Calculations on a configurationally random alloy of SrCaSiO4 in P2_1/c with r²SCAN yield a volume of 13 Å³/atom.